DFT results

According to DFT (PBEsol), GeSi2 (space group I-4m2, No. 119) has a Θ_D (elastic) of 496.9 K.
According to DFT (PBEsol), YSc2Al3N6 (space group Cm, No. 8) has a Θ_D (elastic) of 500.4 K.
At the DFT (r2SCAN) level, bcc Fe shows a Θ_D (elastic) of 415.9 K. Measurements on Fe (Im-3m) find a Debye temperature of 470 K (α).
At the DFT (PBE) level, fcc Ni shows a Θ_D (elastic) of 482.7 K. In experiments on it, the Debye temperature is 375 K (fcc).
At the PET-OMat-S (machine-learned potential) level, Ga6N5As (space group Cm, No. 8) shows a Θ_D (elastic) of 500.0 K.
At the WC level, 4H-C shows a Θ_D (elastic) of 2227 K. Experimentally, C (diamond, Fd-3m) has a Debye temperature of 1860 K (approximate value).
At the DFT (PBE) level, Cd2SnO4 (space group Pbam) shows a Θ_D (elastic) of 344.3 K.
According to rigid-ion Morse (force field), BaSrTiSnO6 (space group P4_2/mmc, No. 131) has a Θ_D (elastic) of 533.2 K.
At the DFT (LDA) level, NaAgTe (space group P4/nmm, No. 129) shows a Θ_D (elastic) of 176.7 K.
At the PET-OMAD-S (machine-learned potential) level, TlCl (space group Pm-3m) shows a Θ_D (elastic) of 135.3 K. In experiments on TlCl (Pm-3m), the Debye temperature is 125 K (from elastic constants).
According to DFT (PBE), GeHf2N4 (space group I-42d) has a Θ_D (elastic) of 394.8 K.
At the DFT (PBEsol) level, RbMgBi (space group P4/nmm, No. 129) (fixed KMgBi cell) shows a Θ_D (elastic) of 161.5 K.
According to DFT (PBEsol), RuIn2 (space group Fddd) has a Θ_D (elastic) of 293.1 K.
At the DFT (PBEsol) level, SbTaO4 (space group Cmmm, No. 65) shows a Θ_D (elastic) of 400.9 K.
According to DFT (PBE), TaRu2Co (space group P4/mmm, No. 123) has a Θ_D (elastic) of 424.1 K.
At the DFT (PBEsol) level, hcp Ag (space group P6_3/mmc, No. 194) shows a Θ_D (elastic) of 238.5 K. Measurements on Ag (phase not stated) find a Debye temperature of 225 K (low temperature limit).
At the DFT (r2SCAN) level, Ru3Ni (space group P-6m2, No. 187) shows a Θ_D (elastic) of 511.6 K.
According to DFT (PBEsol), Y2ScAlO6 (space group P-6m2, No. 187) has a Θ_D (elastic) of 586.1 K.
According to DFT (LDA), CuAu-ordered InGaP2 has a Θ_D (elastic) of 356.1 K.
At the DFT (PBEsol) level, VNbC2 (space group P-6m2, No. 187) shows a Θ_D (elastic) of 708.4 K.
At the DFT (PBE) level, LiYTe2 (space group R3m, No. 160) shows a Θ_D (elastic) of 100.4 K.